Calculated properties

r2SCAN run on Ni substituting for Si at the (110) twin boundary in MnP-type NiSi, 1.47 solute atoms per nm² (remark: not checked against measurements) finished: lowest segregation energy relative to the same kind of site in bulk NiSi (negative if bound) = -1.03 eV